With r2SCAN+D3(BJ), we obtain for sodium substituting for gallium (NaGa) in zinc-blende GaAs in F4̄3m (1/16 substitution) (remark: doubtful: the moment doesn't fit the electron count, so bands are partly filled on this k-mesh) a net spin moment of the cell of 0.889 μB and a largest spin moment on one atom of 0.070 μB.
Calculations on tungsten substituting for germanium (WGe) in alpha-GeS (1/16 substitution) with rVV10 yield a lattice constant a of 10.89 Å, a lattice constant b of 3.711 Å, a lattice constant c of 4.326 Å, a mean distance from the doped site to its 3 nearest neighbours of 2.456 Å and a change in volume per atom of -2.027 %.
With optB88-vdW, we obtain for Sc₂Co₃Pt in R3̄m a density of states within about 0.4 eV of the Fermi level of 1.027 states/eV per atom, a spin polarisation near the Fermi level of -29.00 % and a largest spin moment on one atom of 0.956 μB.
Calculations on Bi substituting for Te in Cd2HgSe2Te in Imm2 (1 in 5) with rev-vdW-DF2 (remark: doubtful: it includes the strain energy of another functional's geometry) yield a substitution energy of 1.5 eV.
With HISS, we obtain for TiMo in Pmmn a density of states within about 0.4 eV of the Fermi level of 0.755 states/eV per atom.
Calculations on a (001)-oriented Ca₄In₂O surface in I4₁/amd (thickness t = 20.5 Å) with DFT (LDA) yield a calculated band gap of 0.0 eV.
Calculations on Sr4Pd6Cu2SnSb7 in P1 (close pair) with DFT-r2SCAN (remark: doubtful: the cells may differ in a second way, such as a distortion that only some of them made, so their differences needn't come from the stated change) yield an interaction energy of the pair (negative for attraction) of -0.071 eV.
With DFT-r2SCAN, we obtain for lithium substituting for aluminum (LiAl) in Ti₂AlN in P6₃/mmc (1/8 substitution) a lattice constant a of 2.985 Å, a lattice constant c of 13.64 Å, a mean distance from the doped site to its 12 nearest neighbours of 2.921 Å and a change in volume per atom of 0.726 %.
With PBEsol+DMFT, we obtain for a (100)-oriented Ta₂NbGe₂ surface in P4/mbm (thickness t = 10.2 Å) a largest lasting moment of a d shell in the paramagnet of 0.091 μB, a largest instantaneous moment of a d shell of 1.734 μB and a mass enhancement of the quasiparticles of 1.037.
With PBEsol+DMFT, we obtain for Cs₂MnCl₆ in Fm3̄m a largest lasting moment of a d shell in the paramagnet of 3.245 μB and a largest instantaneous moment of a d shell of 3.454 μB.
With r2SCAN+D4, we obtain for In substituting for Si in Cd4SiSe6 in Cc (1 in 4) (remark: doubtful) a net spin moment of the cell of 0.290 μB and a largest spin moment on one atom of 0.097 μB.
Calculations on the (10-11) surface of Mg2ScPd2 in P-3m1 (12.7 Å film) with rev-vdW-DF2 yield a density of states within about 0.2 eV of the Fermi level of 0.565 states/eV per atom.
With DFT-HSE06, we obtain for Ru₃NiAl₆ in Amm2 a calculated band gap of 0.0 eV.
With r2SCAN+SOC, we obtain for TiPt₂CuAl₂ in P2/m a density of states within about 0.4 eV of the Fermi level of 0.421 states/eV per atom.
With DFT-HSE06, we obtain for CsAgCl₃ in I4/mmm (remark: doubtful) a density of states within about 0.4 eV of the Fermi level of 0.183 states/eV per atom.
With DFT (LDA), we obtain for lead substituting for indium (PbIn) in MgPt₂In in P4/mmm (1/8 substitution) a density of states within about 0.4 eV of the Fermi level of 0.332 states/eV per atom.